Simulation summary

tantalum (Im-3m), Sc replacing Ta at the coherent twin interface with (112) twin plane, after a lateral shift from the ideal structure
functional: r2SCAN
remark: not checked against measurements; the reference site may not be converged
ΔE_seg (site adjacent to the fault plane, nearest position, negative = segregation favored): -0.166 eV

carbon (Fd-3m), interstitial He atom at an intrinsic stacking fault (ISF) on (111), in the q = 0 charge state
functional: HSE06 on r2SCAN geometries (VASP)
remark: not checked against measurements
segregation energy at the lowest-energy site in the fault (negative = bound): -1.432 eV